Calculated properties

When Hg$_{2}$Ge$_{2}$P$_{3}$Bi [#5] is calculated with GGA-PBEsol, the mean distance from the Bi site to its 4 nearest neighbours is 2.765 Å.

When Ti$_{2}$Pt$_{2}$PbSi [#115] is calculated with PET-OMAD-S (machine-learned potential), the formation energy is -0.73 eV/atom.